Simulation summary

Calculations on ordered Cd1.5Mg0.5SnO3 (P4mm, no. 99) (pressurized to 6 GPa) with rVV10 (remark: doubtful) yield a longest center-to-vertex distance in the Cd coordination polyhedron of 2.269 Å.
With PBEsol, we obtain for Ca2TiPbO6 (Fm-3m, no. 225) a volume of 13.0 Å^3/atom.
Calculations on PbLaV2O5 (P4/mmm, no. 123) with PBEsol yield a net magnetic moment μ of 0.27 Bohr magnetons per atom.
With r2SCAN, we obtain for Th3Tl5 (Cmcm) (+1% biaxial strain in the (001) plane) a volume of 28.8 Å^3/atom.
Calculations on ordered Sb0.5P0.5AsAl (Cm, no. 8) with PBEsol (remark: without LO-TO splitting) yield a highest phonon wavenumber at q = 0 (without LO–TO splitting) of 446 cm^-1.
Calculations on Cs2SiF6 (Fm-3m, no. 225) with PBEsol+D3 yield a CBM effective mass of 0.45 m₀.
Calculations on ordered Sn0.375Ge0.625 (Pm, no. 6) (shear strain of +3% between the [100] and [010] directions) with GFN1-xTB (tight binding) yield an energy difference ΔE with respect to the unstrained lattice of 1.737 meV/atom and a shear stress σ_s of 0.725 GPa.
With PBEsol, we obtain for Na3V6N11 (P4bm, no. 100) (uniaxially strained by -3% along [100], zero transverse strain) an orientationally averaged effective hole mass (harmonic average) of 1.595 m₀, an energy difference ΔE with respect to the unstrained lattice of 3.884 meV/atom and a σ (uniaxial, tension positive) of -2.963 GPa.